{"compound": "silicon (Si)", "system": "complex of an Al substitutional and a Sb substitutional (Al_Si–Sb_Si), charge 0, atom: Sb with 3 Si at 2.54 to 2.55 Å and 1 Al at 2.61 Å, part of the defect", "method": "r²SCAN ΔSCF", "remark": "such values missed their lab check, which had only other elements; one k-point can split like atoms by about 0.3 eV", "Sb 3d binding energy minus that of antimony substituting for silicon in charge state +1 [eV]": -0.66, "initial-state Sb 3d binding-energy shift with respect to the Sb_Si defect with charge +1 [eV]": -0.69, "core-hole screening contribution to the Sb 3d binding-energy shift with respect to substitutional Sb_Si with charge +1 [eV]": 0.03}